Computed values

r2SCAN+rVV10 gives triclinic LiCl$_{2}$ [No. 2] a minimum Cl–Cl interatomic distance of 2.04 Å and a Li–Cl nearest-neighbor distance of 2.38 Å. r2SCAN+U+rVV10 gives trigonal TlMnSnBr$_{6}$ [No. 149] a Mn–Br nearest-neighbor distance of 2.69 Å, a Sn–Br nearest-neighbor distance of 2.78 Å and a Tl–Br nearest-neighbor distance of 3.24 Å.